LiZn<sub>2</sub>ScO<sub>4</sub> [No. 166] was studied in HSE06, where its magnetic moment equals 0.00 μ_B/atom.